DFT results

| Formula | Space group | System | Method | Remark | Defect formation energy [eV] |
|---|---|---|---|---|---|
| Ba2IrCuO6 | #87 | neutral barium monovacancy, pure-element reservoirs, 30-atom supercell | PET-OMat-S (machine-learned potential) | not the ground state | 6.74 |
| Mg2ScAu4Al | R-3m | neutral Sc-on-Mg antisite, 32-atom cell, from the pure elements | OFR2 | doubtful: it includes the strain energy of another functional's geometry | -0.64 |
| Hf3Co3Ga | #63 | neutral hafnium on the gallium site, pure-element reservoirs, 42-atom supercell | hybrid DFT (HSE06) | doubtful: it includes the strain energy of another functional's geometry | 1.37 |
| InGa2AlO6 | R-3 | neutral Al interstitial, 40-atom cell, from the pure elements | DFT-LDA | doubtful: it includes the strain energy of another functional's geometry | -0.19 |
| CsFeMo2O8 | #147 | neutral interstitial copper, pure-element reservoirs, 36-atom supercell | r²SCAN+rVV10 | not the ground state | 1.01 |
| ZrV3Mo2N6 | #156 | neutral vanadium monovacancy (site 2 of 3), pure-element reservoirs, 48-atom supercell | TM | doubtful: it includes the strain energy of another functional's geometry | 3.43 |
| ScRu2P2 | #139 | neutral ruthenium monovacancy, pure-element reservoirs, 25-atom supercell | DFT (r2SCAN) | - | 1.56 |
| MnBiS2Br | #12 | neutral bismuth on the sulfur site (3-fold site), pure-element reservoirs, 30-atom supercell | DFT (PBEsol) | not the ground state | 1.91 |
| Ta4SnC2As | #187 | neutral carbon monovacancy, pure-element reservoirs, 32-atom supercell | hybrid DFT (HSE06) | doubtful: it includes the strain energy of another functional's geometry | 1.75 |
| rocksalt PbSe | - | neutral interstitial argon, Pb-rich environment, 32 atoms per supercell | DFT (r2SCAN) | doubtful | 2.95 |
| ThNAt | #129 | neutral interstitial hydrogen, pure-element reservoirs, 24-atom supercell | rVV10 | - | 1.86 |
| YHfCoAs2 | #186 | neutral arsenic monovacancy (3-fold site), pure-element reservoirs, 30-atom supercell | DFT (r2SCAN) | - | 4.89 |
| Cu2MnSiS4 | #121 | neutral silicon monovacancy, pure-element reservoirs, 32-atom supercell | DFT (PBEsol) | - | 2.88 |
| Sn2Ge5C | #6 | neutral interstitial carbon, pure-element reservoirs, 32-atom supercell | DFT (PBEsol) | - | 1.78 |
| K7TaAs4 | #31 | neutral arsenic monovacancy (6-fold site), pure-element reservoirs, 24-atom supercell | DFT (r2SCAN) | - | 3.67 |
| TaW7 | #115 | neutral interstitial hydrogen, W-rich environment, 32 atoms per supercell | hybrid DFT (HSE06) | doubtful: it includes the strain energy of another functional's geometry | 0.06 |
| InSbSeTe2 | - | neutral tellurium monovacancy (next to 3 In) in a sheet, pure-element reservoirs, 35-atom supercell | PET-OMat-S (machine-learned potential) | - | 0.63 |
| La2Pd4Ga3Si | #21 | neutral palladium monovacancy (site 3 of 3), pure-element reservoirs, 30-atom supercell | r²SCAN+rVV10 | - | 2.05 |
| Nb5MoSn2 | P-4m2 | neutral Sn vacancy, 32-atom cell, from the pure elements | DFT (PBEsol) | - | 4.85 |
| Na3AlF6 | #14 | neutral fluorine monovacancy (site 1 of 3), pure-element reservoirs, 40-atom supercell | DFT (PBEsol) | - | 6.60 |
| NaYTl2Cl6 | R-3 | neutral Tl-on-Y antisite, 40-atom cell, from the pure elements | hybrid DFT (HSE06) | - | 7.19 |
| AgSbTe2 | P-3m1 | neutral Te-on-Ag antisite (site 1 of 2), 36-atom cell, from the pure elements | hybrid DFT (HSE06) | doubtful: it includes the strain energy of another functional's geometry | -0.06 |
| Ti5Si3N | #193 | neutral nitrogen on the silicon site, pure-element reservoirs, 36-atom supercell | MACE-MPA-0 (machine-learned potential) | - | 0.94 |
| Pt2GaSi | P21/m | neutral Ga-on-Si antisite, 32-atom cell, from the pure elements | rev-vdW-DF2 | doubtful: it includes the strain energy of another functional's geometry | 0.26 |
| In7NP6 | Imm2 | neutral P vacancy (site 3 of 3), 28-atom cell, from the pure elements | PBEsol+D3(BJ) | doubtful: it includes the strain energy of another functional's geometry | 2.19 |
| MgZn3SeTe3 | Pmm2 | neutral Zn-on-Mg antisite, 32-atom cell, from the pure elements | PET-OMat-S (machine-learned potential) | - | 0.97 |
| Sc3IrO7 | #20 | neutral interstitial scandium, pure-element reservoirs, 44-atom supercell | MACE-MPA-0 (machine-learned potential) | not the ground state | -5.26 |
| Ca2Cu4ZnGa3 | P-4m2 | neutral Cu-on-Ga antisite (5-fold site), 30-atom cell, from the pure elements | PET-OMAD-S (machine-learned potential) | - | 1.02 |
| ScHfGa6 | #123 | neutral scandium monovacancy, pure-element reservoirs, 32-atom supercell | DFT (r2SCAN) | doubtful | 2.28 |
| Sc2IrBiO8 | Cmmm | neutral F interstitial, 24-atom cell, from the pure elements | DFT (r2SCAN) | not the ground state | -0.43 |
| Nb3MoN4 | P-6m2 | neutral N vacancy (next to 3 Mo and 3 Nb), 32-atom cell, from the pure elements | DFT (r2SCAN) | - | 1.26 |
| Mg6Ag2Ga | #164 | neutral magnesium monovacancy (next to 4 Ag and 10 Mg), pure-element reservoirs, 36-atom supercell | DFT (PBEsol) | doubtful | 0.18 |